Simulation summary

When trigonal S1 Se1 W1 in P-3m1 is calculated with PBE+D3(BJ), the energy relative to the P-6m2 ordering is -2.065 meV per atom. When orthorhombic Ag1 Ru1 in Pmma is calculated with MACE-MPA-0 (machine-learned potential), the energy relative to the P-6m2 ordering is 2.022 meV per atom. When NbVN2 in Pmma is calculated with DFT-PBEsol (remark: doubtful), the energy relative to the P-6m2 ordering is -18.10 meV per atom. When trigonal Mo1 Se1 Te1 in P3m1 (P3m1 configuration, 7% heteroatomic pairs) is calculated with DFT (LDA) (remark: doubtful: it includes the strain energy of another functional's geometry), the energy relative to the P-6m2 ordering is -1.868 meV per atom.